| Formula | Space group | Method | Result |
|---|---|---|---|
| AuHf3N | Pm-3m | DFT (r2SCAN) | theoretical density 14.74 g/cm^3; E_compound − E_competing phases 116 meV atom⁻¹; cohesive energy (E_coh) 6.52 eV atom⁻¹; electronic DOS g(EF) 0.47 per eV per atom |
| Ba3H5I | R3m | hybrid DFT (HSE06) | calculated minimum direct band gap 3.02 eV |